DFT results

Compound & Space group & System & Functional & Remark & Result \\
\hline
Ti-Ta-Sn compound TiTaSn$_4$ & I4/mcm, tetragonal & - & hybrid DFT (HSE06) & - & density of states within about 0.4 eV of the Fermi level 0.437 states/eV per atom \\
radium gold oxide (Ra$_2$AuO$_3$) & Immm, orthorhombic & (001) surface, 13.4 Å thick film & hybrid DFT (HSE06) & doubtful: it includes the strain energy of another functional's geometry & surface energy 0.48 J/m2 \\
Mg4STe3 & Pmm2 & neutral Te vacancy (site 1 of 2), 32-atom cell, from the pure elements & DFT (r2SCAN) & - & defect formation energy 3.94 eV \\
Ta-Ga-Al compound TaGa$_2$Al & I4/mmm, tetragonal & (100) surface, 7.6 Å thick film & optB88-vdW & - & work function 4.58 eV \\
Pd-Al-Sn compound Pd$_6$AlSn$_2$ & P$\bar{6}$2m, hexagonal & (10$\bar{1}$0) surface, 12.1 Å thick film & DFT-PBEsol & - & work function 4.71 eV \\
Mg-Rh-Pd-Ga compound MgRhPdGa & F$\bar{4}$3m, cubic & $\mathrm{Ga_{Pd}}^{×}$ defect, vs. pure elements, 32 atoms/cell & DFT (r2SCAN) & - & defect formation energy 2.06 eV \\
Sc-Au-In compound Sc$_2$Au$_6$In & C2/m, monoclinic & - & DFT (r2SCAN) & - & calculated band gap 0.00 eV \\
Y-Au-Al compound Y$_3$Au$_2$Al & P4/mmm, tetragonal & - & DFT (r2SCAN) & - & density of states within about 0.4 eV of the Fermi level 0.528 states/eV per atom \\